Relaxed structures from a DFT study of atomic Cl adsorbed on Si-terminated MnP-type RhSi(011) (axes b < a < c) precovered with 8.8 Cl per nm²

They can include metastable forms and reference structures, such as a clean host or a free molecule. Learned potentials proposed many of the starting structures, and made any amorphous part.

A slab (Cl15Rh48Si48), relaxed in rev-vdW-DF2 with the first 48 atoms held:
111
Lattice="13.2151 0 0 -5.5688 11.9845 0 0 0 22.5" pbc="T T F"
Si 12.645 1.027 6
Si 5.431 1.414 6
Si 7.949 4.023 6
Si 0.735 4.41 6
Si 3.253 7.019 6
Si 9.255 7.406 6
Si -1.443 10.016 6
Si 4.559 10.403 6
Rh 10.353 0.718 6.726
Rh 1.421 2.201 6.726
Rh 5.657 3.714 6.726
Rh 9.94 5.197 6.726
Rh 0.961 6.71 6.726
Rh 5.244 8.194 6.726
Rh -3.735 9.707 6.726
Rh 0.548 11.19 6.726
Rh 3.475 0.243 6.992
Rh 7.711 1.756 6.992
Rh -1.221 3.239 6.992
Rh 3.015 4.752 6.992
Rh 7.298 6.235 6.992
Rh -1.681 7.748 6.992
Rh 2.602 9.231 6.992
Rh 6.838 10.744 6.992
Si 3.701 2.543 7.718
Si 9.702 2.93 7.718
Si -0.995 5.539 7.718
Si 5.006 5.926 7.718
Si 7.524 8.535 7.718
Si 0.31 8.922 7.718
Si 2.828 11.531 7.718
Si -4.386 11.918 7.718
Si 0.161 2.173 8.795
Si 6.162 2.559 8.795
Si 8.68 5.169 8.795
Si 1.466 5.556 8.795
Si 3.984 8.165 8.795
Si -3.23 8.552 8.795
Si -0.712 11.161 8.795
Si 5.289 11.548 8.795
Rh 6.848 0.35 9.521
Rh 11.084 1.863 9.521
Rh 2.152 3.346 9.521
Rh 6.388 4.859 9.521
Rh -2.544 6.343 9.521
Rh 1.692 7.856 9.521
Rh 5.975 9.339 9.521
Rh -3.004 10.852 9.521
Rh 4.25 1.419 9.741
Rh 8.448 2.936 9.787
Rh -0.458 4.402 9.789
Rh 3.755 5.932 9.793
Rh 8.059 7.399 9.793
Rh -0.953 8.913 9.759
Rh 3.364 10.396 9.8
Rh 7.573 11.926 9.797
Si 9.097 0.728 10.518
Si 1.974 1.069 10.48
Si 4.406 3.719 10.507
Si 10.483 4.06 10.513
Si -0.287 6.722 10.501
Si 5.788 7.059 10.517
Si 8.241 9.725 10.514
Si 1.079 10.046 10.515
Si 5.626 0.381 11.646
Si 11.633 0.793 11.602
Si 0.961 3.385 11.598
Si 6.935 3.797 11.597
Si 9.473 6.386 11.593
Si 2.259 6.792 11.595
Si 4.806 9.4 11.61
Si -2.417 9.831 11.649
Rh 3.313 0.148 12.201
Rh 7.623 1.584 12.287
Rh -1.346 3.08 12.301
Rh 2.925 4.573 12.295
Rh 7.178 6.073 12.309
Rh -1.751 7.583 12.263
Rh 2.501 9.067 12.317
Rh 6.781 10.576 12.329
Rh 0.695 1.147 12.471
Rh 4.999 2.613 12.478
Rh 9.224 4.142 12.485
Rh 0.308 5.601 12.474
Rh 4.54 7.138 12.491
Rh 8.832 8.574 12.452
Rh -0.141 10.121 12.465
Rh 4.13 11.597 12.497
Si 9.812 1.954 13.343
Si 5.122 4.947 13.343
Si -1.918 5.23 13.339
Si 0.449 7.923 13.298
Si 6.616 8.239 13.342
Si -4.145 10.958 13.304
Si 1.868 11.224 13.336
Si 2.789 2.191 13.353
Cl 6.373 1.952 14.377
Cl -0.454 2.107 14.383
Cl 1.686 4.951 14.382
Cl 8.054 5.108 14.393
Cl -2.994 7.948 14.353
Cl 3.365 8.111 14.398
Cl 5.539 10.977 14.405
Cl 9.698 1.96 15.403
Cl 2.858 2.116 15.411
Cl 5.007 4.96 15.403
Cl -1.855 5.134 15.399
Cl 0.261 8.028 15.351
Cl 6.688 8.151 15.402
Cl -4.05 10.911 15.363
Cl 1.853 11.121 15.398

A slab (Cl15Rh48Si48), relaxed in rev-vdW-DF2 with the first 48 atoms held:
111
Lattice="13.2151 0 0 -5.5688 11.9845 0 0 0 22.5" pbc="T T F"
Si 12.645 1.027 6
Si 5.431 1.414 6
Si 7.949 4.023 6
Si 0.735 4.41 6
Si 3.253 7.019 6
Si 9.255 7.406 6
Si -1.443 10.016 6
Si 4.559 10.403 6
Rh 10.353 0.718 6.726
Rh 1.421 2.201 6.726
Rh 5.657 3.714 6.726
Rh 9.94 5.197 6.726
Rh 0.961 6.71 6.726
Rh 5.244 8.194 6.726
Rh -3.735 9.707 6.726
Rh 0.548 11.19 6.726
Rh 3.475 0.243 6.992
Rh 7.711 1.756 6.992
Rh -1.221 3.239 6.992
Rh 3.015 4.752 6.992
Rh 7.298 6.235 6.992
Rh -1.681 7.748 6.992
Rh 2.602 9.231 6.992
Rh 6.838 10.744 6.992
Si 3.701 2.543 7.718
Si 9.702 2.93 7.718
Si -0.995 5.539 7.718
Si 5.006 5.926 7.718
Si 7.524 8.535 7.718
Si 0.31 8.922 7.718
Si 2.828 11.531 7.718
Si -4.386 11.918 7.718
Si 0.161 2.173 8.795
Si 6.162 2.559 8.795
Si 8.68 5.169 8.795
Si 1.466 5.556 8.795
Si 3.984 8.165 8.795
Si -3.23 8.552 8.795
Si -0.712 11.161 8.795
Si 5.289 11.548 8.795
Rh 6.848 0.35 9.521
Rh 11.084 1.863 9.521
Rh 2.152 3.346 9.521
Rh 6.388 4.859 9.521
Rh -2.544 6.343 9.521
Rh 1.692 7.856 9.521
Rh 5.975 9.339 9.521
Rh -3.004 10.852 9.521
Rh 3.755 5.95 9.742
Rh 4.237 1.407 9.797
Rh 8.445 2.937 9.788
Rh -0.47 4.39 9.759
Rh 8.057 7.403 9.793
Rh -0.945 8.93 9.799
Rh 3.363 10.397 9.786
Rh 7.574 11.925 9.792
Si 9.093 0.731 10.512
Si 1.961 1.084 10.513
Si 4.397 3.739 10.48
Si 10.476 4.07 10.5
Si -0.3 6.711 10.514
Si 5.776 7.061 10.507
Si 8.222 9.722 10.516
Si 1.086 10.054 10.517
Si 5.645 0.395 11.602
Si 11.627 0.794 11.593
Si 0.98 3.446 11.649
Si 6.924 3.794 11.598
Si 9.466 6.407 11.594
Si 2.234 6.758 11.645
Si 4.78 9.386 11.596
Si -2.457 9.817 11.609
Rh 2.999 4.563 12.201
Rh 3.346 0.118 12.329
Rh 7.62 1.573 12.3
Rh -1.341 3.105 12.261
Rh 7.173 6.076 12.294
Rh -1.786 7.585 12.315
Rh 2.482 9.077 12.285
Rh 6.742 10.565 12.307
Rh 0.666 1.136 12.451
Rh 5.007 2.611 12.47
Rh 9.208 4.135 12.473
Rh 0.281 5.632 12.461
Rh 4.522 7.131 12.477
Rh 8.819 8.621 12.489
Rh -0.18 10.128 12.495
Rh 4.129 11.607 12.484
Si 9.809 1.96 13.339
Si 2.728 2.355 13.305
Si -1.961 5.242 13.297
Si 0.435 7.918 13.334
Si 6.588 8.224 13.343
Si -4.273 10.969 13.341
Si 1.896 11.217 13.342
Si 5.069 4.949 13.354
Cl 6.361 1.971 14.382
Cl -0.489 2.131 14.351
Cl 8.035 5.108 14.381
Cl -3.019 7.965 14.396
Cl 3.344 8.102 14.377
Cl 5.497 10.95 14.392
Cl -1.337 11.142 14.404
Cl 9.696 1.974 15.398
Cl 2.647 2.417 15.364
Cl 4.969 4.982 15.411
Cl -1.79 5.115 15.35
Cl 0.351 7.857 15.396
Cl 6.648 8.126 15.402
Cl -4.385 10.996 15.401
Cl 1.947 11.115 15.401

A slab (Cl15Rh48Si48), relaxed in rev-vdW-DF2 with the first 48 atoms held:
111
Lattice="13.2151 0 0 -5.5688 11.9845 0 0 0 22.5" pbc="T T F"
Si 12.645 1.027 6
Si 5.431 1.414 6
Si 7.949 4.023 6
Si 0.735 4.41 6
Si 3.253 7.019 6
Si 9.255 7.406 6
Si -1.443 10.016 6
Si 4.559 10.403 6
Rh 10.353 0.718 6.726
Rh 1.421 2.201 6.726
Rh 5.657 3.714 6.726
Rh 9.94 5.197 6.726
Rh 0.961 6.71 6.726
Rh 5.244 8.194 6.726
Rh -3.735 9.707 6.726
Rh 0.548 11.19 6.726
Rh 3.475 0.243 6.992
Rh 7.711 1.756 6.992
Rh -1.221 3.239 6.992
Rh 3.015 4.752 6.992
Rh 7.298 6.235 6.992
Rh -1.681 7.748 6.992
Rh 2.602 9.231 6.992
Rh 6.838 10.744 6.992
Si 3.701 2.543 7.718
Si 9.702 2.93 7.718
Si -0.995 5.539 7.718
Si 5.006 5.926 7.718
Si 7.524 8.535 7.718
Si 0.31 8.922 7.718
Si 2.828 11.531 7.718
Si -4.386 11.918 7.718
Si 0.161 2.173 8.795
Si 6.162 2.559 8.795
Si 8.68 5.169 8.795
Si 1.466 5.556 8.795
Si 3.984 8.165 8.795
Si -3.23 8.552 8.795
Si -0.712 11.161 8.795
Si 5.289 11.548 8.795
Rh 6.848 0.35 9.521
Rh 11.084 1.863 9.521
Rh 2.152 3.346 9.521
Rh 6.388 4.859 9.521
Rh -2.544 6.343 9.521
Rh 1.692 7.856 9.521
Rh 5.975 9.339 9.521
Rh -3.004 10.852 9.521
Rh -0.941 8.946 9.741
Rh 4.235 1.409 9.786
Rh 8.446 2.936 9.791
Rh -0.459 4.403 9.797
Rh 3.749 5.933 9.788
Rh 8.049 7.386 9.759
Rh 3.361 10.399 9.793
Rh 7.574 11.926 9.799
Si 9.095 0.734 10.516
Si 1.959 1.066 10.518
Si 4.397 3.727 10.513
Si 10.48 4.08 10.514
Si -0.299 6.735 10.48
Si 5.78 7.066 10.5
Si 8.22 9.707 10.514
Si 1.079 10.057 10.508
Si 5.653 0.398 11.596
Si 11.632 0.829 11.61
Si 0.95 3.392 11.602
Si 6.932 3.791 11.594
Si 9.499 6.443 11.649
Si 2.228 6.79 11.598
Si 4.77 9.404 11.595
Si -2.461 9.755 11.646
Rh -1.697 7.56 12.201
Rh 3.355 0.089 12.286
Rh 7.615 1.577 12.307
Rh -1.35 3.114 12.331
Rh 2.924 4.57 12.302
Rh 7.179 6.102 12.262
Rh 2.477 9.072 12.296
Rh 6.733 10.582 12.316
Rh 0.694 1.141 12.497
Rh 5.003 2.62 12.485
Rh 9.186 4.133 12.451
Rh 0.311 5.606 12.47
Rh 4.513 7.131 12.474
Rh 8.802 8.629 12.462
Rh -0.173 10.129 12.479
Rh 4.124 11.617 12.489
Si 9.816 1.982 13.341
Si 2.769 2.231 13.342
Si 5.115 4.957 13.339
Si -1.967 5.352 13.305
Si 6.559 8.239 13.297
Si -4.26 10.916 13.334
Si 1.892 11.221 13.344
Si 0.375 7.946 13.353
Cl 6.37 1.961 14.393
Cl -0.462 2.155 14.406
Cl 1.665 4.97 14.383
Cl 8.033 5.129 14.353
Cl 3.342 8.106 14.383
Cl 5.501 10.965 14.396
Cl -1.351 11.099 14.378
Cl 9.704 2.006 15.401
Cl 2.82 2.129 15.402
Cl 5.003 4.971 15.399
Cl -2.047 5.415 15.365
Cl 0.276 7.979 15.411
Cl 6.725 8.114 15.35
Cl -4.345 10.853 15.397
Cl 1.954 11.123 15.403
